Relaxed structures from a DFT study of interstitial Al in B4C (Cm)

They can include metastable forms and reference structures, such as a clean host or a free molecule. Learned potentials proposed many of the starting structures, and made any amorphous part.

A periodic cell (AlB96C24, charge -1), relaxed in r2SCAN with forces of up to 0.32 eV/Å left:
121
Lattice="-4.8622 0 8.8409 -8.7521 -5.594 -0.0004 8.7521 -5.594 0.0004" pbc="T T T"
B -4.392 -8.39 0.035
C -2.655 -8.399 0.007
C -7.043 -5.607 0.006
B 0.02 -5.603 0.021
B 8.712 -5.609 0.006
B 3.959 -8.474 0.169
B 5.09 -6.973 0.435
B 5.217 -4.225 0.539
B 0.824 -9.775 0.567
B -3.521 -6.985 0.552
B 0.882 -7.049 0.559
B -3.685 -4.313 0.605
B 0.849 -4.161 0.55
B 0.868 -1.431 0.553
B -2.067 -3.867 1.322
B -1.921 -2.002 1.259
B -2.02 -9.307 1.364
B -2.005 -7.509 1.367
B -6.383 -6.503 1.392
B 2.369 -6.469 1.394
B -6.441 -4.733 1.431
B 2.358 -4.68 1.365
B -0.609 -10.31 1.461
B -4.958 -7.486 1.479
B 3.77 -7.456 1.515
B -0.557 -6.535 1.467
B -0.589 -4.752 1.481
B 3.787 -3.698 1.471
B -0.574 -0.947 1.499
B -5.094 -3.757 1.569
B -3.419 -1.413 2.217
B 0.901 -9.789 2.311
B -3.441 -6.988 2.304
B 0.951 -7.02 2.305
B -3.474 -4.276 2.308
B 0.926 -4.165 2.302
B 5.308 -4.23 2.291
B 0.942 -1.435 2.308
B -2.566 -2.836 2.726
B -2.57 -8.402 2.815
B -6.966 -5.613 2.845
B 1.811 -5.574 2.82
B -4.362 -8.395 2.95
B -8.737 -5.611 2.931
B 0.032 -5.605 2.938
B -4.37 -2.845 2.908
C 1.084 -8.402 3.12
C -3.313 -5.64 3.149
C 5.493 -5.636 3.083
C 1.086 -2.8 3.138
B 4.139 -5.569 3.501
B -0.283 -2.788 3.519
B -0.266 -8.38 3.568
B -4.656 -5.606 3.601
C -1.618 -2.798 4.043
C -1.599 -8.387 4.097
C -5.996 -5.588 4.118
C 2.815 -5.54 4.06
C -5.074 -8.366 4.444
B 1.993 -8.364 4.4
C -9.44 -5.597 4.407
B -2.418 -5.599 4.436
C -0.688 -5.58 4.411
C -5.032 -2.809 4.382
B -2.417 -0.007 4.406
B -6.804 -8.377 4.466
B -1.561 -9.755 4.943
B 2.904 -6.918 4.88
B -1.545 -4.149 4.935
B -1.535 -1.442 4.928
B -1.539 -7.02 4.96
B -5.934 -6.933 5.009
B -5.896 -4.236 4.971
B 2.833 -4.209 4.984
B -4.343 -1.895 5.7
B -3.024 -10.292 5.84
B -4.431 -9.265 5.808
B -4.427 -7.456 5.832
B 1.472 -7.404 5.776
B -8.783 -6.506 5.781
B -0.015 -6.458 5.777
B -8.801 -4.715 5.777
B -2.972 -4.682 5.85
B -0.03 -4.671 5.775
B -4.373 -3.702 5.758
B -7.296 -3.648 5.833
B -2.966 -0.911 5.826
B -7.368 -7.473 5.896
B -2.992 -6.483 5.876
B 1.389 -3.69 5.889
B 3.065 -6.852 6.589
B -5.863 -9.799 6.749
B -1.549 -9.804 6.68
B -1.478 -6.977 6.69
B -5.795 -4.189 6.742
B -1.475 -4.162 6.696
B -1.485 -1.435 6.688
B -5.904 -6.913 6.788
B -9.358 -5.634 7.227
B -0.578 -5.562 7.238
B -4.853 -2.756 7.16
B -6.533 -2.59 7.248
B -4.966 -8.366 7.264
B -11.18 -5.612 7.331
B -2.394 -5.585 7.334
B -6.781 -8.381 7.367
C -1.431 -8.385 7.422
C 2.985 -5.572 7.513
C -1.351 -2.792 7.53
C -5.825 -5.524 7.631
Al -8.34 -3.3 7.622
B 1.663 -6.039 8.132
B -2.673 -2.803 8.05
B -2.593 -8.481 8.27
B -7.067 -5.226 8.484
C -4.017 -2.792 8.53
C -7.173 -1.941 8.53
C -4.018 -8.412 8.559
C -8.499 -5.646 8.552
C 0.283 -5.529 8.556
C -3.124 -5.594 8.837

A periodic cell (AlB96C24, charge +2, net moment 1 μB), relaxed in r2SCAN with forces of up to 0.35 eV/Å left:
121
Lattice="-4.8622 0 8.8409 -8.7521 -5.594 -0.0004 8.7521 -5.594 0.0004" pbc="T T T"
B 0.867 -9.749 0.518
B -3.51 -6.962 0.511
B 0.868 -7.033 0.519
B 5.191 -6.929 0.492
B -3.558 -4.259 0.49
B 0.9 -4.164 0.515
B 5.245 -4.228 0.512
B 0.904 -1.43 0.514
B -2 -9.291 1.333
B -2 -7.495 1.33
B -6.354 -6.49 1.341
B 2.369 -6.495 1.341
B -6.383 -4.694 1.338
B 2.398 -4.699 1.343
B -2.098 -3.723 1.285
B -2.099 -1.875 1.283
B -0.577 -10.267 1.428
B -4.944 -7.485 1.428
B 3.773 -7.48 1.417
B -0.578 -6.514 1.431
B -0.564 -4.723 1.423
B -4.979 -3.706 1.417
B 3.809 -3.702 1.432
B -0.562 -0.869 1.427
B 0.938 -9.756 2.271
B -7.751 -6.99 2.304
B -3.431 -6.97 2.26
B 0.94 -7.024 2.271
B 5.268 -6.951 2.264
B -3.483 -4.237 2.263
B 0.997 -4.196 2.308
B 5.322 -4.217 2.261
Al -0.592 -2.798 2.329
B -2.549 -8.39 2.779
B -6.924 -5.572 2.802
B 1.827 -5.614 2.803
B -2.652 -2.795 2.804
B -4.335 -8.391 2.902
B -8.732 -5.57 2.914
B 0.02 -5.618 2.917
B -4.407 -2.797 2.896
C 1.064 -8.391 3.094
C -3.314 -5.597 3.085
C 5.438 -5.591 3.086
C 1.085 -2.793 3.191
B -0.276 -8.389 3.586
B -4.649 -5.609 3.586
B 4.103 -5.576 3.587
C -1.616 -8.39 4.076
C -5.987 -5.586 4.089
C 2.766 -5.599 4.089
C -1.622 -2.796 4.065
B -0.068 -2.787 4.341
B -6.696 -8.392 4.414
C -5.025 -8.388 4.399
B 1.932 -8.391 4.418
C -9.462 -5.581 4.383
B -2.449 -5.595 4.41
C -0.711 -5.603 4.386
B 6.305 -5.594 4.409
C -5.096 -2.795 4.394
B -1.566 -9.751 4.935
B -1.564 -7.03 4.935
B 2.809 -6.958 4.946
B -5.941 -4.229 4.945
B -1.599 -4.154 4.935
B -1.597 -1.441 4.935
B -5.923 -6.938 4.959
B 2.829 -4.251 4.96
B -8.818 -6.525 5.716
B -8.807 -4.698 5.748
B -0.065 -4.668 5.717
B -4.406 -9.291 5.774
B -7.362 -7.49 5.833
B -4.404 -7.495 5.772
B 1.363 -7.478 5.844
B -0.056 -6.493 5.754
B -3.022 -4.689 5.848
B -7.389 -3.708 5.845
B -4.437 -3.699 5.765
B 1.388 -3.7 5.837
B -4.437 -1.899 5.763
B -3.004 -10.28 5.852
B -3.004 -6.503 5.856
B -3.021 -0.907 5.851
B -1.485 -9.77 6.678
B -5.841 -6.964 6.698
B -1.485 -7.013 6.679
B 2.879 -6.97 6.693
B -5.873 -4.218 6.691
B -1.507 -4.168 6.683
B 2.914 -4.224 6.699
B -1.508 -1.428 6.684
B -4.989 -8.391 7.216
B -9.363 -5.609 7.187
B -0.612 -5.581 7.189
B -5 -2.797 7.211
B -6.8 -8.393 7.313
B -11.156 -5.6 7.315
B -2.403 -5.59 7.317
B -6.801 -2.797 7.306
C -1.368 -8.393 7.491
C -5.731 -5.587 7.52
C 3.023 -5.601 7.52
C -1.364 -2.798 7.507
B -2.732 -8.389 7.917
B -7.084 -5.613 7.963
B 1.669 -5.576 7.962
B -2.705 -2.798 7.979
C -4.043 -8.39 8.508
C -8.423 -5.608 8.478
C 0.33 -5.58 8.48
C -4.043 -2.797 8.508
C -7.516 -8.391 8.8
B -0.525 -8.392 8.814
C -11.876 -5.591 8.812
B -4.859 -5.594 8.827
C -3.125 -5.594 8.813
C -7.557 -2.796 8.774
B -0.497 -2.799 8.831
B -4.858 -0.003 8.827

A periodic cell (AlB96C24, charge +2, net moment 1 μB), relaxed in r2SCAN with forces of up to 0.30 eV/Å left:
121
Lattice="-4.8622 0 8.8409 -8.7521 -5.594 -0.0004 8.7521 -5.594 0.0004" pbc="T T T"
B 0.866 -9.752 0.513
B 0.868 -7.029 0.514
B 5.24 -6.958 0.525
B -3.491 -6.939 0.539
B -3.511 -4.23 0.525
B 0.834 -4.153 0.516
B 5.26 -4.249 0.539
B 0.836 -1.443 0.516
B -6.385 -6.524 1.3
B 2.376 -6.492 1.333
B -6.375 -4.7 1.327
B 2.369 -4.669 1.3
B -2.006 -3.7 1.344
B -2.005 -1.899 1.34
B -0.571 -10.279 1.43
B -1.975 -9.292 1.354
B -4.927 -7.487 1.419
B -1.973 -7.495 1.352
B 3.794 -7.478 1.425
B -0.572 -6.502 1.434
B -0.59 -4.688 1.427
B -4.958 -3.707 1.426
B 3.822 -3.701 1.422
B -0.59 -0.905 1.431
B 0.947 -9.771 2.257
B -3.409 -6.965 2.28
B 0.945 -7.011 2.257
B 5.312 -6.969 2.272
B -3.441 -4.218 2.271
B 0.924 -4.166 2.263
B 5.344 -4.224 2.279
B 0.923 -1.429 2.264
B -2.555 -8.391 2.795
B -6.932 -5.609 2.766
B 1.818 -5.581 2.768
B -2.567 -2.796 2.79
B -4.366 -8.393 2.896
B -8.725 -5.598 2.895
B 0.027 -5.589 2.896
B -4.368 -2.796 2.886
C 1.06 -8.392 3.068
C -3.3 -5.587 3.1
C 5.454 -5.601 3.1
C 1.068 -2.797 3.089
B -0.299 -8.389 3.507
B -4.653 -5.613 3.542
B 4.099 -5.575 3.541
B -0.274 -2.798 3.559
C -1.612 -8.39 4.088
C -5.992 -5.609 4.057
C 2.76 -5.579 4.059
C -1.612 -2.797 4.088
C -5.082 -8.391 4.384
B 1.904 -8.393 4.39
C -9.447 -5.593 4.39
B -2.428 -5.591 4.407
C -0.695 -5.593 4.392
C -5.131 -2.797 4.351
B 1.936 -2.798 4.411
B -2.429 -0.006 4.409
B -1.567 -9.75 4.937
B -5.939 -6.961 4.933
B -1.565 -7.032 4.937
B 2.756 -6.929 4.91
B -5.995 -4.26 4.909
B -1.528 -4.163 4.937
B 2.814 -4.228 4.933
B -1.527 -1.432 4.936
B -4.533 -3.725 5.701
B -4.533 -1.875 5.698
B -4.431 -9.292 5.757
B -7.374 -7.485 5.848
B -4.431 -7.495 5.754
B 1.34 -7.481 5.835
B -8.783 -6.489 5.76
B -0.063 -6.496 5.758
B -8.815 -4.695 5.754
B -2.993 -4.719 5.846
B -0.03 -4.701 5.763
B -7.413 -3.705 5.837
B -3.008 -10.268 5.851
B -3.01 -6.511 5.852
B 1.378 -3.701 5.852
B -2.993 -0.872 5.851
B -1.491 -9.755 6.689
B -10.178 -6.989 6.725
B -5.863 -6.97 6.682
B -1.492 -7.025 6.689
B 2.835 -6.95 6.681
B -5.917 -4.237 6.681
B -1.428 -4.196 6.729
B 2.889 -4.217 6.682
Al -3.02 -2.797 6.735
B -4.983 -8.39 7.201
B -9.352 -5.569 7.221
B -0.601 -5.617 7.223
B -5.085 -2.795 7.221
B -6.77 -8.391 7.323
B -11.159 -5.569 7.337
B -2.408 -5.618 7.338
B -6.841 -2.797 7.314
C -1.366 -8.39 7.515
C -5.744 -5.595 7.505
C 3.009 -5.593 7.506
C -1.366 -2.793 7.616
B -2.706 -8.389 8.006
B -7.079 -5.609 8.007
B 1.673 -5.577 8.007
C -4.046 -8.389 8.496
C -8.417 -5.588 8.509
C 0.336 -5.599 8.509
C -4.046 -2.796 8.476
B -9.134 -8.392 8.836
C -7.46 -8.389 8.821
B -0.499 -8.392 8.839
C -11.894 -5.584 8.803
B -4.879 -5.594 8.831
C -3.142 -5.601 8.806
B 3.875 -5.595 8.83
C -7.527 -2.796 8.813
B -2.506 -2.789 8.769
